First-principles data

K2AuBr5 (I4mm) by MS1 (remark: doubtful) -> m_e* 0.58 m_e
Cs2KIrH6 (Fm-3m) by DFT (PBEsol) -> m_e* 0.84 m_e
RbKZn2P2 (P-3m1) by DFT (r2SCAN) (remark: doubtful) -> m_e* 0.18 m_e
SiGe3C6 (Cm) by DFT (r2SCAN) -> m_e* 0.45 m_e
LiZn2GaSe4 (I-42m) by PBEsol+U -> m_e* 0.16 m_e
KLaCdF6 (P-6) by hybrid DFT (HSE06) -> m_e* 0.65 m_e
HfSn2S4Se2 (C2/m), sheet, 1 layer by rVV10 -> m_e* 0.60 m_e
Ge2STe (Pmc2_1) by HISS (remark: doubtful) -> m_e* 0.23 m_e
HfNAt (Pmmn) by HSE06+D3 -> m_e* 0.39 m_e
Li4Sr4Bi3Sb (I4mm) by HSE12 -> m_e* 0.22 m_e
Ba4SbI5 (C2/m) by DFT (r2SCAN) -> m_e* 0.48 m_e
Ba2AuP (Fm-3m) by optB86b-vdW -> m_e* 0.15 m_e
AsNO (Cc) by mBJ -> m_e* 0.77 m_e
Al4SnSiTe2 (I-4) by TASK -> m_e* 0.34 m_e
Cd4ZnS5 (Imm2) by DFT (r2SCAN) -> m_e* 0.16 m_e
BeCu2SnS4 (C2) by DFT (PBEsol) (remark: doubtful: it relaxed to a cell whose proportions differ from the given one's by over 8%) -> m_e* 0.15 m_e
Mg5S3Te2 (Immm) by DFT (PBEsol) (remark: doubtful: the gap is so narrow that the bands may be inverted) -> m_e* 0.27 m_e
YBi5Sc2O12 (P1) by DFT (r2SCAN) -> m_e* 1.28 m_e
Ba5SrS6 (C2/m) by DFT (PBEsol) (remark: doubtful) -> m_e* 0.43 m_e
Ca6S2OCl6 (P-31m) by rVV10 -> m_e* 0.76 m_e
WSSe (Pmma), atomically thin sheet, 2 layers by HSE06+D3(BJ) -> m_e* 0.39 m_e
In3GaSe4 (Cm), atomically thin sheet, 1 layer by r²SCAN+D3(BJ) -> m_e* 0.19 m_e
RbNaTlBi (R3m) by DFT (PBEsol) -> m_e* 0.29 m_e
LaY3Ni4O10 (Pm) by DFT (PBEsol) -> m_e* 1.77 m_e
PdP2S6 (C2) by DFT (r2SCAN) -> m_e* 0.70 m_e
YBiO4 (P2/c) by HISS -> m_e* 0.44 m_e
KRuO3 (P2_1/c) by DFT (r2SCAN) (remark: doubtful) -> m_e* 4.50 m_e
ZnHg2SeTe2 (C2) by hybrid DFT (HSE06) -> m_e* 0.32 m_e
Mg4ZnSSe4 (P1) by DFT (PBEsol) -> m_e* 0.18 m_e
PbSbO2I (P21/m) by DFT (PBEsol) (remark: doubtful) -> m_e* 0.63 m_e
Sr3SeTe2 (Immm) by optB88-vdW (remark: doubtful) -> m_e* 0.34 m_e
Rb2KCoH6 (Fm-3m) by BEEF-vdW -> m_e* 0.81 m_e